First-principles data

[PBE+U] monoclinic Li2CoMn3O8 (C2/m): a = 10.00 Å, cell parameter along the b axis = 5.798 Å, lattice constant c = 5.765 Å, cell angle beta (conventional cell) = 122.3 degrees
[DFT (r2SCAN)] monoclinic MgCuO2 (P21/m): a = 7.441 Å, cell parameter along the b axis = 2.862 Å, lattice constant c = 7.459 Å, D_calc = 5.060 g/cm³, mean nearest-neighbour (NN) spacing = 1.989 Å, cell angle beta (conventional cell) = 97.89 degrees
[PBE+U] hexagonal KVTeO4 (P63): a = 5.994 Å, lattice constant c = 8.538 Å
[DFT-PBEsol] delta′-Ti2N (I41/amd): a = 4.112 Å, lattice constant c = 8.780 Å, D_calc = 4.909 g/cm³, mean nearest-neighbour (NN) spacing = 2.034 Å, d_min(N–first shell) = 2.034 Å, longest N bond length in the first coordination shell = 2.062 Å [lab value: a = 4.144, c = 8.787 Å (δ'); Ti2N (P42/mnm): density = 4.91 g/cm³ (X-ray density)]
[DFT-PBE] wurtzite zinc sulfide: a = 3.846 Å, lattice constant c = 6.308 Å, D_calc = 4.005 g/cm³, mean nearest-neighbour (NN) spacing = 2.357 Å [lab value: a = 3.814, c = 6.257 Å (wurtzite), density = 4.09 g/cm³ (wurtzite 2H, X-ray density)]
[DFT-PBE] monoclinic Pt4Zn3Ga3 (P2/m): a = 5.294 Å, cell parameter along the b axis = 4.257 Å, lattice constant c = 7.412 Å, D_calc = 11.79 g/cm³, mean nearest-neighbour (NN) spacing = 2.544 Å, cell angle beta (conventional cell) = 90.12 degrees
[DFT-PBEsol] monoclinic Ge3Si3N8 (Pm), +1.5% biaxial strain in the (100) plane: a = 7.783 Å, cell parameter along the b axis = 3.040 Å, lattice constant c = 7.949 Å, D_calc = 4.233 g/cm³, mean nearest-neighbour (NN) spacing = 1.772 Å, d_min(Ge–first shell) = 1.826 Å
[DFT-PBE] monoclinic InGaBSb3 (Cm): a = 22.84 Å, cell parameter along the b axis = 4.197 Å, lattice constant c = 6.890 Å, D_calc = 5.638 g/cm³, mean nearest-neighbour (NN) spacing = 2.519 Å, cell angle beta (conventional cell) = 90.12 degrees
[DFT-PBEsol] orthorhombic TiHfO4 (Cmmm), -0.8% biaxial strain in the (001) plane: a = 6.569 Å, cell parameter along the b axis = 6.623 Å, lattice constant c = 3.109 Å, D_calc = 7.128 g/cm³, mean nearest-neighbour (NN) spacing = 1.974 Å, d_min(O–first shell) = 1.939 Å [lab value: unstrained TiHfO4 (Pbcn): density = 7.21 g/cm³]
[PBE+U] BiCrO3 (Pnma): a = 5.674 Å, cell parameter along the b axis = 7.834 Å, lattice constant c = 5.464 Å
[DFT-PBEsol] Si2GeO6 (C222), +0.8% biaxial strain in the (001) plane: a = 5.184 Å, cell parameter along the b axis = 9.119 Å, lattice constant c = 5.613 Å, D_calc = 2.813 g/cm³, mean nearest-neighbour (NN) spacing = 1.632 Å, d_min(Ge–first shell) = 1.733 Å
[DFT (r2SCAN)] cubic SrPb3 (Pm-3m), +2% biaxial strain in the (111) plane: a = 5.055 Å, D_calc = 9.122 g/cm³, mean nearest-neighbour (NN) spacing = 3.536 Å, d_min(Pb–first shell) = 3.536 Å, longest Pb bond length in the first coordination shell = 3.613 Å, strain perpendicular to the (111) plane = -1.306 %
[DFT-PBE] monoclinic KLaPdO3 (C2/m), +0.8% biaxial strain in the (010) plane: a = 13.61 Å, cell parameter along the b axis = 3.990 Å, lattice constant c = 7.687 Å, D_calc = 5.486 g/cm³, mean nearest-neighbour (NN) spacing = 2.227 Å, d_min(Pd–first shell) = 2.015 Å
[DFT (r2SCAN)] tetragonal ScGaAl2P4 (P4/mmm), +1% biaxial strain in the (001) plane: a = 3.678 Å, lattice constant c = 10.21 Å, D_calc = 3.518 g/cm³, mean nearest-neighbour (NN) spacing = 2.514 Å, d_min(Sc–first shell) = 2.601 Å, longest Sc bond length in the first coordination shell = 2.648 Å
[DFT-PBEsol] rhombohedral InTaO2 (R-3m), at 5 GPa: a = 2.936 Å, lattice constant c = 21.75 Å, D_calc = 10.06 g/cm³, mean nearest-neighbour (NN) spacing = 2.308 Å, d_min(In–first shell) = 2.919 Å, longest In bond length in the first coordination shell = 2.936 Å
[DFT (r2SCAN)] monoclinic Ti2ZrMoC4 (C2/m), -1.5% biaxial strain in the (001) plane: a = 10.22 Å, cell parameter along the b axis = 3.088 Å, lattice constant c = 5.477 Å, D_calc = 6.459 g/cm³, mean nearest-neighbour (NN) spacing = 2.166 Å, d_min(Ti–first shell) = 2.148 Å
[DFT-PBEsol] cubic double perovskite SFMO, at 2 GPa (remark: doubtful): a = 7.825 Å, D_calc = 5.864 g/cm³, Fe-site bond length averaged over the 6 nearest neighbours = 1.992 Å [lab value: Sr2FeMoO6 (double perovskite, Fm-3m) at ambient pressure: a = 7.888 Å; Sr2FeMoO6 (double perovskite, P4/mmm) at ambient pressure: density = 5714 kg/m³]
[DFT (r2SCAN)] Ti2V2Si3Ge (Pm), +2% uniaxial strain along [010]: a = 4.893 Å, cell parameter along the b axis = 3.714 Å, lattice constant c = 6.292 Å, D_calc = 5.151 g/cm³, mean nearest-neighbour (NN) spacing = 2.473 Å, d_min(Si–first shell) = 2.376 Å
[DFT-PBEsol] hcp potassium (remark: doubtful): a = 4.569 Å, lattice constant c = 7.652 Å, mean nearest-neighbour (NN) spacing = 4.569 Å
[DFT (r2SCAN)] orthorhombic SnWO5 (Pmm2), at 8 GPa: a = 3.776 Å, cell parameter along the b axis = 13.20 Å, lattice constant c = 3.778 Å, D_calc = 6.747 g/cm³, mean nearest-neighbour (NN) spacing = 1.869 Å
[DFT-PBEsol] orthorhombic In2Ga2PSb3 (Amm2), +0.8% biaxial strain in the (001) plane: a = 4.391 Å, cell parameter along the b axis = 8.736 Å, lattice constant c = 12.26 Å, D_calc = 5.405 g/cm³, mean nearest-neighbour (NN) spacing = 2.590 Å, d_min(In–first shell) = 2.643 Å
[DFT-PBEsol] rhombohedral TiMo (R-3m), at 6 GPa: a = 2.965 Å, lattice constant c = 11.97 Å, D_calc = 7.860 g/cm³, mean nearest-neighbour (NN) spacing = 2.629 Å, Ti-site bond length averaged over the 12 nearest neighbours = 2.797 Å
[DFT-PBEsol] trigonal V2CN (P-3m1), no spin: a = 2.774 Å, lattice constant c = 10.49 Å, D_calc = 6.076 g/cm³, mean nearest-neighbour (NN) spacing = 2.067 Å
[DFT-PBEsol] La2PdCuSb4 (P-4m2), +1.5% biaxial strain in the (001) plane: a = 4.483 Å, lattice constant c = 9.840 Å, D_calc = 7.851 g/cm³, mean nearest-neighbour (NN) spacing = 2.948 Å, d_min(Cu–first shell) = 2.673 Å, longest Cu bond length in the first coordination shell = 2.673 Å
[DFT-PBE] trigonal TiNbAlC (P-3m1): a = 3.092 Å, lattice constant c = 13.87 Å, D_calc = 5.200 g/cm³, mean nearest-neighbour (NN) spacing = 2.332 Å, d_min(Nb–first shell) = 2.176 Å, longest Nb bond length in the first coordination shell = 2.176 Å
[DFT-PBEsol] HoAs (Fm-3m) (remark: not the ground state): a = 5.725 Å, D_calc = 8.488 g/cm³, mean nearest-neighbour (NN) spacing = 2.863 Å, d_min(Ho–first shell) = 2.863 Å, longest Ho bond length in the first coordination shell = 2.863 Å [lab value: a = 5.771 Å (NaCl type)]
[PBE+U] hexagonal GdZrCo12P7 (P-6): a = 8.970 Å, lattice constant c = 3.572 Å
[DFT-PBEsol] Cr3PtSeTe3 (P3m1): a = 3.987 Å, lattice constant c = 11.67 Å, D_calc = 8.397 g/cm³, mean nearest-neighbour (NN) spacing = 2.697 Å
[PBE+U] orthorhombic KCo4SbO7 (Cmc21): a = 6.203 Å, cell parameter along the b axis = 10.73 Å, lattice constant c = 10.08 Å
[DFT (LDA)] cubic RbW2O6 (Fd-3m): a = 10.24 Å, D_calc = 6.797 g/cm³, mean nearest-neighbour (NN) spacing = 2.060 Å, d_min(O–first shell) = 1.916 Å, longest O bond length in the first coordination shell = 1.916 Å
[DFT (LDA)] InBAl2As4 (Pm), -1.6% uniaxial strain along [100]: a = 5.491 Å, cell parameter along the b axis = 3.873 Å, lattice constant c = 7.822 Å, D_calc = 4.784 g/cm³, mean nearest-neighbour (NN) spacing = 2.275 Å, d_min(In–first shell) = 2.546 Å
[rev-vdW-DF2] triclinic PtPdSe2S2 (P-1): a = 5.596 Å, cell parameter along the b axis = 5.712 Å, lattice constant c = 7.928 Å, D_calc = 6.873 g/cm³, mean nearest-neighbour (NN) spacing = 2.309 Å, d_min(S–first shell) = 2.131 Å